DFT results

crystal, symmetry, system, theory, remark, result, experiment
LaTaN2O, Fmmm, "+3% uniaxial strain along [100], other dimensions held", hybrid DFT (HSE06), -, calculated band gap 1.5 eV, "unstrained LaTaN2O (phase not stated): optical gap = 2.0 eV (powder, diffuse reflectance onset)"
CuNi2Se4, C2/m, on the lattice of CuFe2Se4, DFT (LDA), -, density of electronic states g(E) within roughly 0.2 eV on either side of the Fermi level 0.657 states/eV per atom, -
TiSnPtSe6, P3m1, +1% uniaxial strain along [1-100], r²SCAN+rVV10, -, density of electronic states g(E) within roughly 0.2 eV on either side of the Fermi level 0.153 states/eV per atom, -
Hf3ZrN4, Pm-3m, -, LAK, -, enthalpy of formation -1.8 eV per atom, -
Ba2La2Cu2Se3S3, Pm, -, DFT (r2SCAN), -, V/N 28 Å^3/atom, -
Ti5In2Sn, I4/mmm, -, SevenNet-l3i5 (machine-learned potential), -, enthalpy of formation -0.3 eV per atom, -
TiMo5Ge2, P-4m2, at 12 GPa, DFT (r2SCAN), -, unit-cell parameter a 4.888 Å; length of lattice vector c 4.818 Å; D_calc 9.708 g cm⁻³; mean nearest-neighbour distance 2.492 Å; distance from molybdenum to the closest atom in its first coordination shell 2.409 Å; longest Mo–neighbour distance in the first coordination sphere 2.993 Å, -
YPd2Mg3, P6/mmm, -, HSE03, -, V/N 20 Å^3/atom, -
TiNi7, P-6m2, -, MS-B86bl, -, enthalpy of formation -0.2 eV per atom, -
CrSe, P63/mmc, -, vdW-DF-cx, doubtful, average v_F 3.462 10⁵ m/s, -
Ta15Ru, Pm-3m, at 2.5 GPa, DFT (r2SCAN), -, unit-cell parameter a 6.549 Å; D_calc 16.64 g cm⁻³; mean nearest-neighbour distance 2.813 Å; distance from ruthenium to the closest atom in its first coordination shell 2.790 Å; longest Ru–neighbour distance in the first coordination sphere 2.790 Å; ΔV/V -1.154 %, -
Bi2InS4I, C2/m, -3% biaxial strain in the (001) plane, DFT (r2SCAN), -, V/N 27 Å^3/atom, -
AlGaIn6N6Sb2, Cm, -, DFT (r2SCAN), -, D_calc 6.446 g cm⁻³; mean nearest-neighbour distance 2.143 Å; unit-cell parameter a 12.14 Å; cell length b 6.911 Å; length of lattice vector c 8.864 Å; lattice angle β of the conventional cell 129.5 deg, -
Na2PbHfSe4, P2/m, -, DFT (PBEsol), -, bulk modulus 40 GPa, -
Pb3Zn2STe4, R3m, at 6 GPa, DFT (r2SCAN), -, ΔV/V -17.18 %, -
TaNb2Mo4, R3m, -, r²SCAN+SOC, -, density of electronic states g(E) within roughly 0.2 eV on either side of the Fermi level 0.923 states/eV per atom, -
Fe4Ir2GaGe, P-4m2, -, vdW-DF-cx, -, net magnetic moment μ 1.2 μB per atom, -
HgIn2S4, I-4, -, PBEsol+D3, -, bulk modulus 39 GPa, -
Ru7Ge3Si, P-6m2, -, MACE-MPA-0 (machine-learned potential), -, lowest zone-center optical phonon frequency (negative if imaginary) 46.36 cm⁻¹, -
MgZn4Se4Te, R3m, -, MACE-MPA-0+D3(BJ) (machine-learned potential), without LO-TO splitting, highest Γ-point phonon frequency 332 cm⁻¹, -
Mg3La4Sn, R-3m, -, DFT (PBEsol), -, enthalpy of formation -0.3 eV per atom, -
ZnCN2, R-3m, -, optB86b-vdW, -, calculated minimum vertical band gap 3.317 eV, -
SnCd3Se4, Fmmm, -, hybrid DFT (HSE06), -, calculated band gap 0.0 eV, -
Co4PdCu, Cm, -, MACE-MPA-0 (machine-learned potential), without LO-TO splitting, highest Γ-point phonon frequency 245 cm⁻¹, -
YNbS4, C2/c, -, MACE-MPA-0 (machine-learned potential), -, bulk modulus 57 GPa, -
Ni2AgCu2In, P-6m2, -, DFT (PBEsol), -, enthalpy of formation 0.1 eV per atom, -
Ti3PbO, Pm-3m, -, hybrid DFT (HSE06), -, density of electronic states g(E) within roughly 0.2 eV on either side of the Fermi level 0.391 states/eV per atom; spin polarisation of the electronic states near the Fermi level -3.73 %; Hill shear modulus 89.15 GPa; aggregate Young's modulus Y (VRH) 203.2 GPa; c11 221.2 GPa; c12 30.25 GPa, -
AlVNb2O8, Cm, spins alternating (001) planes, TM, -, largest local spin magnetic moment μ_spin 1.711 μ_B, -
Zr3NiLiCuAl3, P-62c, at 12 GPa, PBEsol+DMFT, -, maximum long-time d-shell magnetic moment in the paramagnetic phase 0.004 μ_B; maximum short-time (τ = 0) d-shell moment 0.989 μ_B; quasiparticle mass renormalisation 1.009, -
FeCo4Si2, R-3m, -, DFT (PBEsol), -, density of electronic states g(E) within roughly 0.2 eV on either side of the Fermi level 0.544 states/eV per atom; spin polarisation of the electronic states near the Fermi level -19.38 %; largest local spin magnetic moment μ_spin 2.596 μ_B; E_MAE (easy axis > 0) -0.011 meV per atom; magnetocrystalline anisotropy constant K (K > 0 for an easy axis) -0.161 MJ/m³; m_L (most magnetic element) 0.044 μ_B, -
Pd4AgGa, Cmmm, -, DFT (PBEsol), -, bulk modulus 177 GPa, -
Ba2ScFeO6, P4/mmm, spins parallel, BLYP, -, net magnetic moment μ 0.3 μB per atom, -